Formula & Space group & Case & Theory & Average volume per atom [Å³/atom] \\
\hline
Ga$_{2}$InAs$_{2}$Sb & P3m1 & - & PET-OMAD-S (machine-learned potential) & 26.5 \\
ordered BeS$_{0.5}$Se$_{0.5}$ & I$\bar{4}$2d & -1% (100) biaxial strain & r2SCAN & 15.6 \\